Computed values

1. amorphous InGaZnO4, In atom (neighbours O at 2.14, 2.17, 2.18, 2.18, 2.19 and 2.29 Å; nearest metal In at 3.22 Å; 3.72 Å from the defect) at interstitial H (charge 0; as H on metal; nearest metals Zn at 1.9 Å, In at 2.7 Å, Ga at 2.9 Å, Ga at 3.2 Å and In at 3.2 Å): LAK on r²SCAN geometries (remark: a learned potential made the glass; the structure isn't a minimum in HSE06; the isotropic part lacks core polarization; this form is never the stable one in HSE06) isotropic ¹¹⁵In hyperfine coupling -25.9 MHz, principal ¹¹⁵In hyperfine value (smallest in size) -25.4 MHz, principal ¹¹⁵In hyperfine value (middle in size) -26.0 MHz, principal ¹¹⁵In hyperfine value (largest in size) -26.2 MHz